DFT results

compound, symmetry, case, method, remark, result
a-SiO₂, -, "reaction Si-O + CH3OH → Si-OCH3 + H-O of one molecule with one Si-O bond, one site picked for a low TS, d(Si–O) = 1.64 Å, CN(attacked Si) = 4 O, CN(leaving O) = 2 Si, θ(Si–O–Si) = 128°, pre-reactive complex", r2SCAN+rVV10, a learned potential made the glass, distance between the attacked Si and the leaving O 1.64 Å; d(Si–O) between the attacked atom and the O from the molecule 4.28 Å; internuclear distance r from the transferred H to the O of the attacking molecule 0.97 Å; distance between the leaving-group oxygen and the transferring hydrogen 3.74 Å
Ta₂C, "P3̄m1, No. 164", "Co impurity, element-rich limits at μi = μi(pure element) or where a vacancy formation energy reaches zero, other compounds neglected", PBEsol on r2SCAN geometries, not checked against measurements, "Q_int (equilibrium, Ta-rich, from the most stable site) 3.74 eV; Q_int (equilibrium, C-rich, from the most stable site) 4.74 eV"
Si4O5N2 on Si(001), -, "Si atom (bonded to 1 H at 1.48 Å, 1 O at 1.76 Å and 2 Si at 2.30 to 2.39 Å; bonded to the added H; 1.8 Å into the Si from the interface) at interstitial H (charge +1; 0.9 Å into the Si from the interface) in a stack", HSE06 hybrid DFT, one small model of the interface, ground-state IAO charge of Si 0.45 e
gaseous GeMe(OMe)3⁻, -, "doublet, anion of: trimethoxy(methyl)germane", ωB97X-D3(BJ), the ion is at best metastable, Ge Hirshfeld charge 0.33 e; Hirshfeld (stockholder) charge of the coordinated methyl group -0.19 e; minimum Hirshfeld charge of any OMe ligand -0.40 e; max q_Hirshfeld(OMe ligand) -0.33 e; Hirshfeld ρs(Ge) 0.53; methyl Hirshfeld spin population 0.05
bare amorphous InGaZnO4, -, "Zn atom (bonded to 2 C, and to O and Zn of the surface) of intact adsorbed ZnEt2, coverage 0.86 per nm²", HSE06 ΔSCF on r2SCAN+rVV10 geometries, "not checked against measurements; one small patch, and a learned potential made the glass; at best metastable, as a reacted form is lower", core-level Zn 2p3/2 binding-energy shift (relative to Zn bonded to 2 C in gaseous ZnEt2) -0.37 eV
free-standing 2H-MoTe₂ monolayer with P at the Mo site, -, -, r2SCAN+rVV10, "a lower bound, as the guest's own compounds aren't counted; not checked against measurements", "zero-charge formation energy under molybdenum-rich conditions, with phosphorus from black phosphorus 3.15 eV; zero-charge formation energy under tellurium-rich conditions, with phosphorus from black phosphorus 2.49 eV"
InP, "F4̄3m, No. 216", "coherent twin boundary with (111) as the twin plane, rotation twin, with 2×10²⁰ conduction electrons per cubic centimetre", r2SCAN meta-GGA, not checked against measurements, planar fault energy 10.5 mJ/m²
the aqueous cleavage of the Ge-Si bond of Ge(SiH3)(OH)2-SiH3 (a cluster model of SiGe) by HF2⁻ with NH4⁺, -, "3 further explicit waters, etchant at 1 mol/L, its parts already together, associative path", B3LYP-D4/C-PCM, this method missed its lab check; ωB97M-V's barriers for Ge and SiGe are far above those from measured etch rates, rise in G at 25 °C evaluated between the same two points as the ωB97M-V barrier 145.1 kJ mol⁻¹
reaction Ni(CH₃CH(CH₂)NC(CH₃)NCH(CH₃)CH₃)* → Ni* + CH₃CH(CH₂)NC(CH₃)NCH(CH₃)CH₃* on Al/Ni-terminated NiAl(110), -, -, optB88-vdW//rev-vdW-DF2, this method puts whole depositions too far uphill, ΔE of reaction with adsorbates at infinite separation 0.17 eV
"aminated (001) surface of monoclinic HfO₂, bearing bridging NH₂ and OH at 3.8 and 3.8 nm⁻², respectively, after adsorbing 1.9 HF per nm²", -, surface unit cell of 1.05 nm², r2SCAN+rVV10, "a rebuilt layer, which a real surface needn't reach; the starting surface has a lower form", mean Bader charge of added H bonded to 1 N 0.42 e; mean H-N bond length for added H bonded to 1 N 1.020 Å
OSG (SiCOH) with one methyl group per three Si atoms (modeled as Si₃₀C₁₀O₅₅H₃₀), -, "reaction Si-CH3 + NH3 → Si-NH2 + CH4 of one molecule with one Si-CH3 bond, at a typical Si–C linkage of 1.83 Å, target Si bonded to 3 O and 1 C, leaving C to 3 H and 1 Si, with Si–C–X angles of 109°, 111° and 112°", PBE0-D3(BJ) on r2SCAN+rVV10 geometries, not checked against measurements; the glass is a bond-switching model, pre-reactive complex energy relative to the separated reactants (free molecule and empty glass) -0.39 eV
reaction Ti(N(CH3)2)4* → Ti(N(CH3)2)3* + N(CH3)2* on Si-terminated C54-TiSi2(111) precovered with 8.8 Cl per nm², -, 1.82 nm² surface supercell, harmonic transition-state theory on optB88-vdW//rev-vdW-DF2, "the same calculation in rev-vdW-DF2 missed its lab check on clean surfaces' barriers; the surface itself rearranges; the layer rearranges into a higher form than its reference, and a lower one may exist; may include a further rebuilding of the surface; any barrier to entering the layer is left out; only an estimate, as no saddle converged; may be too fast, as any rise to the separated fragments isn't counted", decadic logarithm of the reactive sticking coefficient at 300 °C in the absence of blocking by the layer -6.9
amorphous TiO₂ film surface with an areal OH density of 4.1/nm², -, "reaction MoCl5 → MoCl4* + Cl* at a full inhibitor layer of aniline (bound by aniline + OH* → C6H6N* + H2O; 2.7 per nm²), at a gas pressure of 10 Pa, in a 1.46 nm² simulation cell", transition-state theory on r2SCAN+rVV10, not checked against measurements; its electronic state is in doubt; one patch of a glass that a learned potential made; with estimated vibrations, log10 of the prefactor of the reaction from the adsorbed state in s⁻¹ at 400 °C 13.2; base-10 logarithm of the unimolecular rate constant from the adsorbed state in s⁻¹ at 400 °C 8.6
amorphous In-Zn oxide (In:Zn = 1:1), -, "O atom (of a hydroxyl; neighbours In at 2.27 Å (which has 6 O), In at 2.31 Å (5 O), In at 2.41 Å (5 O); H at 0.979 Å; 0.98 Å from the defect) at interstitial H (charge -1; as a hydroxyl; nearest metals In at 2.6 Å, In at 2.7 Å, In at 2.7 Å, Zn at 2.9 Å and Zn at 3.1 Å)", LAK ΔSCF on r2SCAN geometries, "a learned potential made the glass; metals trap two of the electrons, and in HSE06 such forms are almost never as stable as charge +1; includes a lasting rearrangement of the glass; without the cell's charged background, about 0.2 eV higher per unit of positive charge", O 1s BE shift vs. mean O BE of the defect-free film 1.80 eV
4H-SiC, P63mc, "Br on C's site, 4H polytype, hexagonal (h) C site, charge +3, no free-carrier scattering, 1e20 defects/cm³", HSE06 (partly with r2SCAN force constants) + T-matrix and Boltzmann transport, "the same calculation in r2SCAN missed its lab check on dopants that give free carriers; the defect's scattering is probably a little low; from a small supercell, whose images affect the defect strongly", mean inverse phonon lifetime at 2 THz from defect-induced force-constant changes alone 0.13 ns⁻¹; mean inverse phonon lifetime at 3 THz from defect-induced force-constant changes alone 0.68 ns⁻¹; mean inverse phonon lifetime at 4 THz from defect-induced force-constant changes alone 2.4 ns⁻¹; mean inverse phonon lifetime at 6 THz from defect-induced force-constant changes alone 25 ns⁻¹; mean inverse phonon lifetime at 8 THz from defect-induced force-constant changes alone 170 ns⁻¹; mean inverse phonon lifetime at 12 THz from defect-induced force-constant changes alone 94 ns⁻¹
the asymmetric 50.1° grain boundary (2 -3 0)/(-2 8 -7) (Σ39) in fcc Al, -, -, PBEsol + Landauer transport, the same calculation in r2SCAN missed its lab check; a lower structure may exist, "RA 0.369 fΩ m²; electron reflection coefficient R (mean), (2 3̄ 0) side incidence 35.2 %; electron reflection coefficient R (mean), (2̄ 8 7̄) side incidence 34.8 %; Landauer conductance per unit area 0.9493 ×10¹⁵ S/m²"
B-doped wurtzite GaN with B on 4.17% of cation sites, -, "(0001)-oriented film at +1% biaxial strain, single Ga₄₆B₂N₄₈ special quasirandom structure, lowest unconstrained polarization-switching path found for 48 formula units", DFT-LDA, not checked against measurements, "energy barrier to polarisation reversal, ΔEb 111.3 meV per formula unit"
gas-phase electron-impact dissociative ionization GeO(OH)₂ + e⁻ → OH⁺ + GeO(OH) + 2e⁻, -, -, CCSD(T)//ωB97X-D3(BJ), not checked against measurements, thermodynamic threshold energy at 0 K 16.96 eV
ZrB₂, "P6/mmm, No. 191", -, r2SCAN meta-GGA, -, bulk modulus from uniform scaling of the cell at fixed fractional coordinates 243 GPa
the gas-phase dissociative ionization e⁻ + PhPO3H2 → C6H6O2P⁺ (SMILES O=[P](O)c1ccccc1) + OH + 2 e⁻, -, parent molecule: phenylphosphonic acid, r2SCAN-D4//ωB97X-D3(BJ), not checked against measurements, thermodynamic threshold energy at 0 K 11.73 eV
H-terminated Si(111) (one H per surface Si) after addition of 3.5 HCl per nm², -, "recoil ejection of SiCl3 from the surface, recoil group: whole SiCl₃, direction: outward normal, surface attachment: 1 Si-Si bond, depth of group's Si below highest atom: 1.10 Å, cell: 1.15 nm², temperature: 0 K", r2SCAN+rVV10 on r2SCAN geometries, the same calculation in r2SCAN missed its lab check on differences between elements' cohesive energies, unrelaxed removal energy of neutral SiCl₃ (all atoms fixed) 3.15 eV
CHNH₂ on Si-terminated h-MoSi₂(101̄1), -, -, rev-vdW-DF2, this method missed its lab check, "energy of formation from CH₄(g), NH₃(g) and H₂(g) 0.84 eV"
"Ru(0001), with a quarter layer of O in hcp hollows (2×2)", -, "O atom (in CO; bonded to C) of the adsorbed product of the step Ru(dmbd)(CO)3 → Ru(dmbd)(CO)2* + CO* (dmbd = 2,3-dimethylbutadiene), coverage 0.99 per nm²", RPBE ΔSCF on r2SCAN+rVV10 geometries, not checked against measurements; the product may have lower forms, "EB(O 1s) + φ(adsorbate-free surface) − EB(O 1s of gaseous Ru(dmbd)(CO)₃, site bonded to C) -2.07 eV"
GaN, -, "O_N–v_Ga, charge -1, spin 1/2, about C1 symmetry, nucleus: N with 3 Ga at 1.92 to 1.93 Å, with the most spin", r2SCAN on HSE06 geometries, -, ¹⁴N quadrupole coupling constant e²qQ/h 3.54 MHz; net spin within the atom's Voronoi cell 0.777 electrons
WO₃, "P2₁/c, No. 14", "point defect Liᵢ, chemical potentials referenced to the elemental phases", rev-vdW-DF2 with HSE06 band edges, a lower state may be missing; not checked against measurements, defect formation energy at mid-gap -3.84 eV; ground-state defect charge for EF − EV = Eg/2 1 e
IrO(EtCp) adsorbed on Ir(111), -, -, optB88-vdW//rev-vdW-DF2, the same calculation in rev-vdW-DF2 missed its lab check, "E_form using solid Ir and CH₄, H₂O and H₂ gases as references 6.49 eV"
the gas-phase dissociative ionization e⁻ + ZnEt(NEtMe) → ZnEt + NEtMe⁺ (rearranged) + 2 e⁻, -, -, ωB97M-V//ωB97X-D3(BJ), not checked against measurements, thermodynamic threshold energy at 0 K 8.14 eV
2H-WS₂, "P6₃/mmc, No. 194", "point defect Zn_W, growth conditions chosen to minimise the dopant's formation energy, chemical potentials of -1.95 eV (Zn) and -2.74 eV (W) referenced to the elements", r2SCAN+rVV10 with HSE06 band edges, a lower state may be missing; not checked against measurements, "defect formation energy ΔHD,q (q = -1, EF = EV) 4.62 eV; defect formation energy ΔHD,q (q = -2, EF = EV) 5.70 eV; defect formation energy at mid-gap 3.83 eV"
TiN, "Fm3̄m, No. 225", "(110)[11̄0] shear at a constant hydrostatic pressure of 8 GPa, other stress components relaxed, stress and strain relative to the hydrostatic state", r2SCAN meta-GGA, -, true stress in shear at 1.4% strain 3.95 GPa; true stress in shear at 3.5% strain 9.59 GPa; true stress in shear at 7% strain 18.3 GPa; true stress in shear at 10.5% strain 26.2 GPa
bridged organosilica glass (SiCOH) with 25% CH₂ and 75% O bridges (simulated as Si₃₂C₁₆O₄₈H₃₂), -, "one H2 molecule, transition structure at the bottleneck site of one cell, centred 1.54 Å from the nearest atom of the original gas-free glass, encircled by 8 Si, 2 C and 6 O ring atoms, nearest contact hydrogen to hydrogen at 2.17 Å", r2SCAN+rVV10, "the glass is a bond-switching model; the top is approximate, as no saddle converged", highest harmonic eigenfrequency of the guest with the glass immobilised 4430 cm-1; 2nd largest harmonic wavenumber of the guest species with the host immobilized 560 cm-1; 3rd highest harmonic frequency from the guest-only partial Hessian 330 cm-1; 4th highest harmonic frequency of the guest (host atoms fixed) 300 cm-1; 5th highest harmonic frequency of the guest (host atoms fixed) 190 cm-1
gas-phase reaction Ru(CO)4(PF3) → Ru(CO)3(PF3) + CO, -, -, ωB97M(2)//PBE0-D3(BJ), this method missed its lab check, bond dissociation energy at 298 K (as an enthalpy) 149.5 kJ mol⁻¹
"one Al atom on free-standing pristine monolayer 1H-WSe2, at 4% biaxial tension", -, -, HSE06+rVV10 on r2SCAN+rVV10 geometries, the same calculation in r2SCAN+rVV10 missed its lab check, "adsorption energy at the most stable site, relative to the isolated atom (positive = bound) 2.17 eV; ETS − E_free atom for penetration through the sheet -0.16 eV"